Simulation summary

Task: estimate the r2SCAN result for AcBC₂La₂N(100) (space group Cmcm, orthorhombic).
Answer: γ_surf 0.8 J/m^2

Task: estimate the r2SCAN result for O₆VW₂(100) (space group P4₂/mnm, tetragonal).
Answer: γ_surf 1.3 J/m^2

Q: What does r2SCAN+rVV10 give for ordered IrSbTe₀.₅S₀.₅ (space group P2₁, monoclinic)?
A: The formation energy from the elements is -0.3 eV/atom.

Task: estimate the r2SCANh result for CaInMgSbSi (space group P3m1, trigonal).
Answer: formation energy from the elements -0.6 eV/atom

Q: What does r2SCAN give for Cr₄LiN₅ (space group P1̄, triclinic)?
A: The formation energy from the elements is -0.8 eV/atom.

Task: estimate the r2SCAN+rVV10 result for HfMgSc₂Te₆ (space group Fdd2, orthorhombic).
Answer: volume 30 A^3/atom

Task: estimate the HSE06 result for GeTe₂Zn (space group P3m1, trigonal).
Answer: calculated minimum direct band gap 1.57 eV

Task: estimate the r2SCAN result for MoGaAl (space group Cmcm).
Answer: D_calc 7.11 g/cm^3, energy relative to the most stable decomposition products 18 meV atom⁻¹, cohesion energy 4.27 eV/atom and electronic DOS g(E_F) 0.27 per eV per atom

Q: What does r2SCAN give for AlMnNb₆O₂₄Sc₄ (space group P1̄, triclinic)?
A: The maximum local moment m_max is 3.24 μ_B, the magnetic polarization J is 0.00 T and the energy advantage of parallel spin alignment over the best alternative arrangement is -17.3 meV per magnetic atom.

Q: What does r2SCAN+U give for As₇Cu₃LiO₃₂SSr₈ (space group Pm, monoclinic)?
A: The modulus of rigidity is 19 GPa and the tensile modulus is 52 GPa.

Task: estimate the r2SCAN result for CsGeO₂Sc₄Te₂ (space group P4/mmm, tetragonal).
Answer: volume 23 A^3/atom

Task: estimate the r2SCAN result for the (021) surface of TiNbAl2 (space group Cmmm).
Answer: work function φ 4.5 eV

Task: estimate the r2SCAN result for AsRh₂Sn(010) (space group P2₁/c, monoclinic) (remark: on (010), with the saddle 0.06 eV below the gas).
Answer: dissociative adsorption barrier of gas-phase H₂ (r2SCAN) 0 eV

Q: What does r2SCAN+rVV10 give for CsCuHfS3 (space group Cmcm)?
A: The B_0 is 48 GPa.

Q: What does r2SCAN+rVV10 give for Gd₃OZn(100) (space group Pm3̄m, cubic)?
A: The γ_surf is 1.1 J/m^2.

Task: estimate the HSE06 (on a learned potential's structures, which DFT didn't relax again where its forces were small, with any size correction from that potential's own relaxations, and in HSE06's lattice) result for Al₃LaO₆ (space group C2/c, monoclinic).
Answer: lowest barrier to long-range interstitial Cu migration with the HSE06 hybrid functional 0.82 eV